First-principles data

Cu (111), bare, tetrakis(dimethylamido)hafnium adsorbed on a full inhibitor layer of 1,2,4-triazole (bound by triazole → C2H2N3* + ½ H2; 5.4 per nm²), less one molecule per cell,, surface cell area 1.48 nm² / transition-state theory on rev-vdW-DF2//r²SCAN+rVV10 (remark: not checked against measurements; a better pose may have been missed; the inhibitors move aside, over an unknown barrier; with estimated vibrations) / Arrhenius activation energy of molecular desorption (250 °C): 1.13 eV / log10 of the rate constant of molecular desorption in s⁻¹ (150 °C): 8.8 / log10 of the rate constant of molecular desorption in s⁻¹ (250 °C): 11.4
Mo (110), bare, MoCl5 adsorbed on a full inhibitor layer of trimethylamine (bound by NMe3 → C3H8N* + ½ H2; 3.3 per nm²), less one molecule per cell,, surface cell area 1.54 nm² / transition-state theory on optB88-vdW//r²SCAN+rVV10 (remark: not checked against measurements; with estimated vibrations) / Arrhenius activation energy of molecular desorption (400 °C): 5.22 eV / log10 of the rate constant of molecular desorption in s⁻¹ (250 °C): -32.2 / log10 of the rate constant of molecular desorption in s⁻¹ (400 °C): -21.0 / log10 of the rate constant of molecular desorption in s⁻¹ (550 °C): -13.9
a-HfO2 slab with 6.7 surface OH per nm², bis(cyclopentadienyl)dimethylhafnium adsorbed on a full inhibitor layer of acetylacetone (enol) (bound by Hacac + OH* → C5H7O2* + H2O; 3.3 per nm²), surface cell area 1.19 nm² / transition-state theory on optB88-vdW//r²SCAN+rVV10 (remark: not checked against measurements; one patch of a glass that a learned potential made; with estimated vibrations) / Arrhenius activation energy of molecular desorption (250 °C): 0.73 eV / log10 of the rate constant of molecular desorption in s⁻¹ (150 °C): 9.0 / log10 of the rate constant of molecular desorption in s⁻¹ (250 °C): 10.7 / log10 of the rate constant of molecular desorption in s⁻¹ (350 °C): 11.8
a-TiO2 slab with 4.1 surface OH per nm², (dimethylamino)trimethylsilane adsorbed, surface cell area 1.46 nm² / transition-state theory on optB88-vdW//r²SCAN+rVV10 (remark: not checked against measurements; one patch of a glass that a learned potential made) / Arrhenius activation energy of molecular desorption (250 °C): 1.12 eV / log10 of the rate constant of molecular desorption in s⁻¹ (150 °C): 5.7 / log10 of the rate constant of molecular desorption in s⁻¹ (250 °C): 8.3 / log10 of the rate constant of molecular desorption in s⁻¹ (350 °C): 10.0 / log10 of the rate constant of molecular desorption in s⁻¹ (450 °C): 11.2
methylated amorphous SiO2 as a model for SiOCH, with 2.8 Si–CH3 nm⁻² and 1.4 OH nm⁻², butylphosphonic acid adsorbed, surface cell area 1.45 nm² / transition-state theory on r²SCAN+rVV10 (remark: not checked against measurements; one patch of a glass that a learned potential made; the slab may have a lower form) / Arrhenius activation energy of molecular desorption (250 °C): 1.20 eV / log10 of the prefactor of molecular desorption in s⁻¹ (250 °C): 19.5 / log10 of the rate constant of molecular desorption in s⁻¹ (150 °C): 5.1 / log10 of the rate constant of molecular desorption in s⁻¹ (250 °C): 7.9 / log10 of the rate constant of molecular desorption in s⁻¹ (350 °C): 9.7 / log10 of the rate constant of molecular desorption in s⁻¹ (450 °C): 11.1
m-ZrO2(-111) hydroxylated with 4.5 bridging OH nm⁻², bis(ethylcyclopentadienyl)ruthenium adsorbed on a full inhibitor layer of (dimethylamino)trimethylsilane (bound by SiMe3(NMe2) + H* → SiC3H9* + C2H7N; 3.0 per nm²), less one molecule per cell,, surface cell area 1.33 nm² / transition-state theory on rev-vdW-DF2//r²SCAN+rVV10 (remark: not checked against measurements; with estimated vibrations) / Arrhenius activation energy of molecular desorption (250 °C): 0.69 eV / log10 of the rate constant of molecular desorption in s⁻¹ (150 °C): 10.0 / log10 of the rate constant of molecular desorption in s⁻¹ (250 °C): 11.6 / log10 of the rate constant of molecular desorption in s⁻¹ (350 °C): 12.7
bare Ru(0001), WCl5 adsorbed, 1.01 nm² cell / transition-state theory on optB88-vdW//r²SCAN+rVV10 (remark: not checked against measurements) / Arrhenius activation energy of molecular desorption (250 °C): 4.48 eV / log10 of the rate constant of molecular desorption in s⁻¹ (150 °C): -34.8 / log10 of the rate constant of molecular desorption in s⁻¹ (250 °C): -24.5 / log10 of the rate constant of molecular desorption in s⁻¹ (350 °C): -17.6 / log10 of the rate constant of molecular desorption in s⁻¹ (450 °C): -12.7
AlN(0001) with 3/4 ML NH2 and 1/4 ML NH3 on the top-layer Al atoms, (cyclopentadienyl)tris(dimethylamido)hafnium adsorbed, surface cell area 1.00 nm² / transition-state theory on r²SCAN+rVV10 (remark: not checked against measurements; the polar slab has an unscreened field) / Arrhenius activation energy of molecular desorption (250 °C): 0.68 eV / log10 of the prefactor of molecular desorption in s⁻¹ (250 °C): 19.1 / log10 of the rate constant of molecular desorption in s⁻¹ (150 °C): 11.0 / log10 of the rate constant of molecular desorption in s⁻¹ (250 °C): 12.6
W (110), bare, MoCl5 adsorbed on a full inhibitor layer of butylphosphonic acid (bound by BuPO3H2 → PC4H10O3* + ½ H2; 5.4 per nm²), surface cell area 1.48 nm² / transition-state theory on optB88-vdW//r²SCAN+rVV10 (remark: not checked against measurements; each molecule is taken to wait as the bound ion; the adsorbed precursor is ionized, so this holds only at about one per cell; with estimated vibrations) / Arrhenius activation energy of molecular desorption (400 °C): 1.82 eV / log10 of the rate constant of molecular desorption in s⁻¹ (250 °C): -0.7 / log10 of the rate constant of molecular desorption in s⁻¹ (400 °C): 3.2 / log10 of the rate constant of molecular desorption in s⁻¹ (550 °C): 5.7
amorphous MoO3 with 4.1 OH per nm² (a model of molybdenum's native oxide), (ethylcyclopentadienyl)(pyrrolyl)ruthenium adsorbed, 1.46 nm² cell / transition-state theory on r²SCAN+rVV10 (remark: not checked against measurements; one patch of a glass that a learned potential made) / Arrhenius activation energy of molecular desorption (250 °C): 1.33 eV / log10 of the prefactor of molecular desorption in s⁻¹ (250 °C): 18.2 / log10 of the rate constant of molecular desorption in s⁻¹ (150 °C): 2.3 / log10 of the rate constant of molecular desorption in s⁻¹ (250 °C): 5.4 / log10 of the rate constant of molecular desorption in s⁻¹ (350 °C): 7.4 / log10 of the rate constant of molecular desorption in s⁻¹ (450 °C): 8.9
amorphous Si3N4 with 4.3 NH2 and 4.3 NH per nm², MoO2Cl2 adsorbed on a full inhibitor layer of phenol (bound by phenol → C6H5O* + H*; 1.7 per nm²), less one molecule per cell,, 1.16 nm² cell / transition-state theory on r²SCAN+rVV10 (remark: not checked against measurements; one patch of a glass that a learned potential made; the slab has a lower form; with estimated vibrations) / Arrhenius activation energy of molecular desorption (400 °C): 1.39 eV / log10 of the prefactor of molecular desorption in s⁻¹ (400 °C): 18.6 / log10 of the rate constant of molecular desorption in s⁻¹ (250 °C): 5.2 / log10 of the rate constant of molecular desorption in s⁻¹ (400 °C): 8.2 / log10 of the rate constant of molecular desorption in s⁻¹ (550 °C): 10.1
Co (0001), bare, bis(ethylcyclopentadienyl)ruthenium adsorbed on a full inhibitor layer of aniline (bound by aniline → C6H6N* + ½ H2; 2.0 per nm²), surface cell area 1.47 nm² / transition-state theory on rev-vdW-DF2//r²SCAN+rVV10 (remark: not checked against measurements; the inhibitors move aside, over an unknown barrier; with estimated vibrations) / Arrhenius activation energy of molecular desorption (250 °C): 0.89 eV / log10 of the rate constant of molecular desorption in s⁻¹ (150 °C): 7.6 / log10 of the rate constant of molecular desorption in s⁻¹ (250 °C): 9.7 / log10 of the rate constant of molecular desorption in s⁻¹ (350 °C): 11.1
clean (100)-oriented TiN surface, tetraisopropoxohafnium adsorbed, surface cell area 1.78 nm² / transition-state theory on optB88-vdW//r²SCAN+rVV10 (remark: not checked against measurements) / Arrhenius activation energy of molecular desorption (250 °C): 3.80 eV / log10 of the rate constant of molecular desorption in s⁻¹ (150 °C): -21.7 / log10 of the rate constant of molecular desorption in s⁻¹ (250 °C): -13.1 / log10 of the rate constant of molecular desorption in s⁻¹ (350 °C): -7.2 / log10 of the rate constant of molecular desorption in s⁻¹ (450 °C): -3.0
amorphous WO3 with 4.1 OH per nm² (a model of tungsten's native oxide), MoOF4 adsorbed, 1.46 nm² cell / transition-state theory on ωB97M-V//r²SCAN+rVV10 (remark: not checked against measurements; one patch of a glass that a learned potential made) / Arrhenius activation energy of molecular desorption (250 °C): 0.91 eV / log10 of the rate constant of molecular desorption in s⁻¹ (150 °C): 6.2 / log10 of the rate constant of molecular desorption in s⁻¹ (250 °C): 8.3 / log10 of the rate constant of molecular desorption in s⁻¹ (350 °C): 9.7 / log10 of the rate constant of molecular desorption in s⁻¹ (450 °C): 10.7
a-Al2O3 slab with 7.2 surface OH per nm², tricarbonyl(cycloheptatriene)molybdenum adsorbed on a full inhibitor layer of (dimethylamino)trimethylsilane (bound by SiMe3(NMe2) + H* → SiC3H9* + C2H7N; 2.7 per nm²), less one molecule per cell,, surface cell area 1.11 nm² / transition-state theory on rev-vdW-DF2//r²SCAN+rVV10 (remark: not checked against measurements; one patch of a glass that a learned potential made; the slab has a lower form; with estimated vibrations) / Arrhenius activation energy of molecular desorption (250 °C): 0.79 eV / log10 of the rate constant of molecular desorption in s⁻¹ (150 °C): 10.5 / log10 of the rate constant of molecular desorption in s⁻¹ (250 °C): 12.3
Pt (111), bare, tetrakis(dimethylamido)molybdenum adsorbed, surface cell area 1.07 nm² / transition-state theory on rev-vdW-DF2//r²SCAN+rVV10 (remark: this method missed its lab check on desorption; its electronic state is in doubt) / Arrhenius activation energy of molecular desorption (250 °C): 3.39 eV / log10 of the rate constant of molecular desorption in s⁻¹ (150 °C): -17.3 / log10 of the rate constant of molecular desorption in s⁻¹ (250 °C): -9.6 / log10 of the rate constant of molecular desorption in s⁻¹ (350 °C): -4.3 / log10 of the rate constant of molecular desorption in s⁻¹ (450 °C): -0.6
Cu2O(100) with 5.6 bridging OH per 100 Å² (model for the native oxide on copper), butanethiol adsorbed, surface cell area 1.43 nm² / transition-state theory on optB88-vdW//r²SCAN+rVV10 (remark: not checked against measurements) / Arrhenius activation energy of molecular desorption (250 °C): 0.73 eV / log10 of the rate constant of molecular desorption in s⁻¹ (150 °C): 8.6 / log10 of the rate constant of molecular desorption in s⁻¹ (250 °C): 10.3 / log10 of the rate constant of molecular desorption in s⁻¹ (350 °C): 11.4 / log10 of the rate constant of molecular desorption in s⁻¹ (450 °C): 12.2